Simulation summary

Formula & Space group & System & Method & Remark & Result \\
\hline
trigonal SrIrGaO6 & P312 & - & PBEsol & - & mean density of states in a window of roughly ±0.4 eV centred on EF 0.640 states/eV per atom \\
Ta2Fe3Co & P63/mmc & - & PBEsol & - & magnetic moment per atom 0.39 μB/atom \\
tetragonal ScV2 & I4/mmm & - & r2SCAN & - & a-axis lattice constant 3.210 Å; unit-cell parameter c 9.784 Å; calculated density 4.838 g/cm³; average nearest-neighbor distance ⟨dNN⟩ 2.614 Å; smallest interatomic separation 2.460 Å \\
cubic MgRhPdZn & F-43m & (110) slab, 6.4 Å film & HSE06 & - & calculated Eg 0.00 eV \\
tetragonal SrAu2ZnSn & I-4m2 & zinc-site cobalt (CoZn), 1 in 5 & r2SCAN & - & ΔE_sub 1.24 eV \\
cubic EuPt2 & Fd-3m & platinum-site iron (FePt), 1 in 16 & HSE06 & doubtful & mean density of states in a window of roughly ±0.4 eV centred on EF 0.506 states/eV per atom \\
ScSbTe & I4/mmm & neutral N interstitial, 30-atom cell & HSE06 & - & calculated electronic gap between occupied and empty levels 0.000 eV \\
rhombohedral TlLaCu2Cl6 & R-3 & - & PBEsol & - & median energy of optical transitions 7.001 eV \\
stillwellite-type strontium borophosphate & - & neutral interstitial hydrogen (H(i)), 24-atom cell, from the pure elements & r2SCAN & - & ΔEf 2.85 eV \\
Nb2Ti3C5 & C2/m & (100) surface, 8.9 Å film & r²SCAN+SOC & - & surface energy γ 3.87 J m⁻² \\
tetragonal LaRu2GeP & I4mm & neutral antisite germanium on the ruthenium sublattice (GeRu), 25-atom cell & r2SCAN & - & mean density of states in a window of roughly ±0.4 eV centred on EF 0.482 states/eV per atom \\
Ba2OsH6 & Fm-3m & (111) surface, 4.6 Å film & r2SCAN & - & VBM depth below vacuum 2.55 eV \\
tetragonal WRhPt14 & P4/mmm & neutral antisite tungsten on the platinum sublattice (WPt) (site 4 of 5), 32-atom cell & HSE06 & - & mean density of states in a window of roughly ±0.4 eV centred on EF 0.715 states/eV per atom \\
tetragonal Pu2Pt2In & P4/mbm & (100) slab, 3.8 Å film & PBEsol & not the ground state & workfunction 2.85 eV \\
monoclinic Ti5Nb3CN7 & Cm & niobium-site tungsten (WNb) (site 2 of 2), 1 in 6 & r²SCAN+SOC & - & mean density of states in a window of roughly ±0.4 eV centred on EF 0.389 states/eV per atom \\
hexagonal NbMoCN & P-6m2 & molybdenum-site titanium (TiMo), 1 in 8 & HSE06 & - & mean density of states in a window of roughly ±0.4 eV centred on EF 0.299 states/eV per atom \\